Crystal; Symmetry; System; Functional; Remark; Result
α-quartz SiO2; P3221; F on O's site; r2SCAN with HSE06 band edges; -; "(+/-) CTL above the VBM 5.22 eV; (+/-) CTL below the CBM 2.56 eV"
stannous monofluorophosphate; No. 14; F_i defect; r2SCAN+rVV10 with HSE06 band edges; -; "(+/-) CTL above the VBM 1.62 eV; (+/-) CTL below the CBM 2.84 eV"
α-aluminium oxide; -; V_Al-Zn_Al complex; r²SCAN; "Zn_Al–v_Al(+2) can rearrange into a lower defect; Zn_Al–v_Al(+1) can rearrange into a lower defect; Zn_Al–v_Al can rearrange into a lower defect"; (2+/+) CTL above the VBM -0.07 eV
HgCd2O3; No. 166; O_i defect; HSE; -; "(+/0) CTL above the VBM 0.54 eV; (+/0) CTL below the CBM 0.78 eV"
sinoite (disilicon dinitride oxide); -; V_N defect; PBE0; "v_N can rearrange into a lower defect; at or just beyond a band edge in HSE06"; "(2-/3-) CTL above the VBM 7.13 eV; (2-/3-) CTL below the CBM 0.23 eV"
Na3As-type trilithium phosphide; -; V_Li defect, 4f position, fractional coordinates 1/3, 2/3, 0.58; r2SCAN with HSE06 band edges; -; "(0/-) CTL above the VBM 0.13 eV; (0/-) CTL below the CBM 1.17 eV"
yttrium metaborate; No. 72; V_O defect, 16k site at (0.15, 0.4, 0.15); DD-RSH-CAM; -; "(2+/0) CTL above the VBM 5.08 eV; (2+/0) CTL below the CBM 4.06 eV; (0/-) CTL above the VBM 7.81 eV; (0/-) CTL below the CBM 1.33 eV; (-/2-) CTL above the VBM 8.14 eV; (-/2-) CTL below the CBM 1.00 eV"
BiSiSe3; No. 148; F_Se defect; r2SCAN+rVV10 with HSE06 band edges; further charges may be stable; "(+/-) CTL above the VBM 0.55 eV; (+/-) CTL below the CBM 0.75 eV"
Sc4In2O9; No. 165; Sc_i defect; DD-RSH-CAM; further charges may be stable; "(3+/2+) CTL above the VBM 4.89 eV; (3+/2+) CTL below the CBM 1.61 eV; (2+/+) CTL above the VBM 6.03 eV; (2+/+) CTL below the CBM 0.48 eV"
Ti3W(PO4)6; No. 146; Cl_O defect, crystallographic site 9b, atomic coordinates (0.18, 0.72, 0.83); r2SCAN with HSE06 band edges; further charges may be stable; "(+/0) CTL above the VBM 2.90 eV; (+/0) CTL below the CBM 1.04 eV"
zincblende gallium(III) phosphide; No. 216; Cd_Ga-Cd_Ga complex; HSE; -; "(-/2-) CTL above the VBM 0.59 eV; (-/2-) CTL below the CBM 1.65 eV"
Rb2SrThS4; No. 10; Ba_Rb defect, 1e (0.5, 0.5, 0); r2SCAN+rVV10 with HSE06 band edges; further charges may be stable; "(+/0) CTL above the VBM 2.91 eV; (+/0) CTL below the CBM 0.30 eV"
lithium niobite; No. 194; F_O defect; HSE; further charges may be stable; "(+/0) CTL above the VBM 1.37 eV; (+/0) CTL below the CBM 1.03 eV; (0/-) CTL above the VBM 1.63 eV; (0/-) CTL below the CBM 0.78 eV"
MgGa2SiAs4; I-42m; Ga on Mg's site; HSE; -; "(+/0) CTL above the VBM 1.54 eV; (+/0) CTL below the CBM 0.01 eV"
w-aluminium nitride; -; Y_Al-C_N complex; r²SCAN; -; "(3+/0) CTL above the VBM -0.01 eV; (0/-) CTL above the VBM 2.00 eV"
BaBiSbO6; No. 163; Co_Bi defect; r2SCAN with HSE06 band edges; further charges may be stable; "(+/0) CTL above the VBM 1.15 eV; (+/0) CTL below the CBM 2.21 eV; (0/-) CTL above the VBM 2.30 eV; (0/-) CTL below the CBM 1.06 eV"
In3GaO6; R-3; Sn on In's site; HSE; -; "(+/0) CTL above the VBM 2.97 eV; (+/0) CTL below the CBM 0.02 eV"
BaZn2(PO4)2; No. 14; H_i defect; r2SCAN with HSE06 band edges; -; "(+/-) CTL above the VBM 4.12 eV; (+/-) CTL below the CBM 1.99 eV"
AlSnSbO6; P-31c; Dy on Sn's site; r2SCAN with HSE06 band edges; "further charges may be stable; 4f levels left out"; "(0/-) CTL above the VBM 1.18 eV; (0/-) CTL below the CBM 2.39 eV"
K5AgO2S; P4/mmm; F on S's site; r2SCAN+rVV10 with HSE06 band edges; further charges may be stable; "(+/0) CTL above the VBM 2.69 eV; (+/0) CTL below the CBM 0.24 eV"
low carnegieite (NaAlSiO4); -; B_Si defect, Wyck. 4a, frac. coords. 0.22 0.05 0.37; r2SCAN with HSE06 band edges; further charges may be stable; "(0/-) CTL above the VBM 3.07 eV; (0/-) CTL below the CBM 3.45 eV"
Cd4SeS3; R3m; Cd vacancy, site 3a at 0 0 0; r2SCAN+rVV10 with HSE06 band edges; further charges may be stable; "(-/2-) CTL above the VBM 1.22 eV; (-/2-) CTL below the CBM 0.50 eV"
InAsS3; No. 62; S_In defect; r2SCAN+rVV10 with HSE06 band edges; further charges may be stable; "(+/-) CTL above the VBM 1.17 eV; (+/-) CTL below the CBM 0.49 eV"
SrSnV2O8; C2/c; Mo on V's site; HSE; -; "(+/0) CTL above the VBM 4.15 eV; (+/0) CTL below the CBM 0.71 eV; (0/-) CTL above the VBM 4.47 eV; (0/-) CTL below the CBM 0.39 eV"